Calculations on ScHfSi [Ima2] with PET-OMat-S (machine-learned potential) yield a bulk elastic modulus of 101 GPa.
Calculations on Hf₂GeN [P6₃/mmc] ((0001)-plane biaxial strain: -2.4%) with r²SCAN yield a volume of 14.8 Å³ per atom.
With rVV10, we obtain for 1T-TiSe2 [P-3m1] (+3.6% uniaxial strain along [11-20], other dimensions held) a density of electronic states g(E) within roughly 0.2 eV on either side of the Fermi level of 0.340 states/eV per atom, a mean Fermi velocity ⟨vF⟩ of 2.878 10⁵ m/s, an energy relative to the unstrained structure of 9.452 meV/atom and a uniaxial stress σ (positive in tension) of 3.597 GPa.
Calculations on ZnCdSe2 [P3m1] (4 + 4 superlattice) with r²SCAN yield a volume of 25.7 Å³ per atom.
Calculations on Al₃Cu₂Y [P6/mmm] with AM05 yield a volume of 16.3 Å³ per atom.
With PET-OMAD-S (machine-learned potential), we obtain for Mg₂Sb₂S₄BrCl [Cm] a volume of 22.3 Å³ per atom.
Calculations on NiCoB₂ [Amm2] with r²SCAN yield a cell parameter a of 2.972 Å, a b-axis length of 2.894 Å, a c-axis length of 7.208 Å, a theoretical density of 7.458 g/cm3, a ⟨dNN⟩ of 1.930 Å and a shortest bond length from Co to its first coordination sphere of 2.073 Å.
With GGA-PBEsol, we obtain for Zn₂SnMgTe₄ [C2/m] a volume of 25.3 Å³ per atom.
Calculations on Ni₂CdSi₂ [I4/mmm] with GGA-PBEsol (remark: without LO-TO splitting) yield a highest Γ-point phonon frequency of 465 cm-1.
Calculations on PbSnC₂Si₈ [P1] with HISS yield a volume of 18.0 Å³ per atom.
Calculations on TiWSi₂ [P4mm] (cell parameters taken from WMoSi₂) with r²SCAN yield a phonon-limited in-plane resistivity ρab at room temperature of 12.11 uOhm cm, a phonon resistivity ρph parallel to c at room temperature of 43.06 uOhm cm, an electron-phonon interaction constant lambda of 0.386 and an electronic mean free path at room temperature of 7.096 nm.
Calculations on TaPt2Ni [I-4m2] with r²SCAN yield a volume of 14.5 Å³ per atom.
Calculations on Sn₂SiGe₅ [Cm] ((001)-plane biaxial strain: +1%) with r²SCAN yield an energy relative to the unstrained structure of 2.065 meV/atom and an average in-plane normal stress (+ tensile, − compressive) of 1.276 GPa.
With optB88-vdW, we obtain for CuIrW₂ [Cmmm] a density of electronic states g(E) within roughly 0.2 eV on either side of the Fermi level of 0.647 states/eV per atom.
With SevenNet-l3i5 (machine-learned potential), we obtain for RuIr₂ [Immm] a lowest zone-center optical phonon frequency (negative if imaginary) of 100.3 cm-1.
With PBEsol+D3(BJ), we obtain for Ag₄NaI₅ [I4/mmm] a volume of 26.7 Å³ per atom.
Calculations on GaAlZr₄ [I422] with PET-OMAD-S (machine-learned potential) yield an elastic stiffness c44 of 60.09 GPa, a Poisson's ratio (Hill) of 0.309, a longitudinal sound speed in the polycrystalline material of 4.783 km s⁻¹, a vt (polycrystal) of 2.516 km s⁻¹ and a Debye temperature ΘD from the average sound velocity of 308.8 K.
Calculations on Mo₂TiCN₂ [P3m1] with GGA-PBEsol yield an elastic stiffness c13 of 148.1 GPa, an elastic stiffness c33 of 777.3 GPa, an elastic stiffness c44 of 195.7 GPa, a highest spin moment of any atom of 0.118 μB, a Poisson's ratio (Hill) of 0.241 and a longitudinal sound speed in the polycrystalline material of 8.842 km s⁻¹.
With r²SCAN, we obtain for K2NaInI4 [P2/m] (-0.75% uniaxial strain along [010]) a low-frequency dielectric constant of 9.0.
With SevenNet-0 (machine-learned potential), we obtain for YAsO₂F₂ [P4̄m2] (remark: without LO-TO splitting) a highest Γ-point phonon frequency of 437 cm-1.
Calculations on BaW2O6 [C2/m] with HISS+SOC yield a lowest zone-center optical phonon frequency (negative if imaginary) of 85.24 cm-1.
Calculations on AgZrPO5 [C2/c] with DFT-LDA (remark: doubtful) yield a hole effective mass mh* harmonically averaged over directions of 3.937 m₀.
With r²SCAN, we obtain for HgSnSe₂ [Pmmn] a reflectance at 589 nm of 46.02 %, an index of refraction at 589 nm of 4.591, an index of refraction at 193 nm of 1.538 and a k (193 nm) of 1.853.
Calculations on AuFrS [Cmcm] with GGA-PBEsol (remark: without LO-TO splitting) yield a highest Γ-point phonon frequency of 351 cm-1.